Compound; Case; Method; Work function [eV]
CrCo; (110) slab, roughly 9 Å in thickness, corresponding to a {100} face of the cubic parent; DFT-LDA; 4.93